Calculated properties

[LDA] TlNbOBr4 [C2], P = 4 GPa: calculated minimum vertical band gap = 1.097 eV
[r2SCAN] SrTaP2O8 [C2/m] (remark: without LO-TO splitting): highest optical phonon frequency at Γ = 1202 1/cm
[PBEsol] Ti2Mo [I4/mmm]: N(E) within ~0.2 eV of EF = 1.639 states/eV per atom, average electron speed at the Fermi level = 2.633 10⁵ m/s, free-carrier plasma energy averaged over all directions = 5.111 eV, ħω_p,ab = 5.687 eV, c-axis Drude plasma frequency = 3.698 eV, orientation-averaged ρλ product = 6.196 10⁻¹⁶ Ω m²
[HSE06] ScCdNi4 [F-43m], +2% strain applied along the [001] axis: average volume per atom = 13.3 Å³ per atom